A substitutional lithium impurity at the tantalum site in cubic perovskite KTaO$_{3}$ (substituted fraction x = 1/8) was studied in LAK, where its net spin moment of the cell equals 4 μB and its largest spin moment on one atom equals 0.425 μB.
Within DFT-PBEsol, the (110) tetragonal Pb$_{4}$SSe$_{2}$Te surface (P4/mmm, No. 123) (6.2 Å thick layer) is found to have an electron affinity of 3.31 eV.
A thin film exposing the (001) face of Sc$_{3}$BiTe$_{2}$ (film thickness ~12 Å, plane indexed on the ordered lattice) was studied in DFT-PBEsol, where its density of states within about 0.2 eV of the Fermi level equals 0.779 states/eV per atom.
Within DFT-r2SCAN, Cr3Si-type Nb$_{3}$Rh is found to have a density of states within about 0.4 eV of the Fermi level of 0.823 states/eV per atom.
Within DFT-PBEsol, a substitutional yttrium impurity at the strontium site (site 3 of 3) in δ-SrSiO$_{3}$ (substituted fraction x = 1/6) (remark: doubtful: the moment doesn't fit the electron count, so bands are partly filled on this k-mesh) is found to have a theoretical widest gap near the Fermi level of 3.988 eV and a theoretical gap between filled and empty levels of 0.000 eV.
The (110) surface of TiCo2Ge (Fm-3m) (6.1 Å film) was studied in DFT-r2SCAN (remark: doubtful), where its surface energy equals 2.20 J/m2.
The (100) surface of HgZn2S2Te (Imm2) (4.0 Å film) was studied in DFT-HSE06, where its theoretical smallest direct gap equals 2.970 eV.
Within optPBE-vdW, the (110) surface of Zr3Co2Cu (P4/mmm) (9.0 Å film) is found to have a density of states within about 0.2 eV of the Fermi level of 1.095 states/eV per atom.
Within DFT-r2SCAN, the (001) surface of Sc2TaNbGe2 (P-4m2) (14.7 Å film) is found to have a mean distance to the nearest neighbour of 2.791 Å, a distance between the film's outermost nuclei of 12.33 Å and a shortest distance between two atoms of 2.774 Å.
Pb substituting for Tl in RbTlCdSe2 (C2/m) (25% Pb) was studied in DFT-PBEsol, where its theoretical widest gap near the Fermi level equals 1.083 eV and its theoretical gap between filled and empty levels equals 0.000 eV.
monoclinic HfTiPt$_{2}$S$_{8}$ (P2/m, No. 10) was studied in PET-OMat-S+D3(BJ) (machine-learned potential), where its volume equals 19.2 Å³/atom.
the (100) tetragonal CaIr$_{2}$GaSi surface (P4/nmm, No. 129) (4.1 Å thick layer) was studied in DFT (LDA) (remark: doubtful), where its density of states within about 0.2 eV of the Fermi level equals 0.497 states/eV per atom.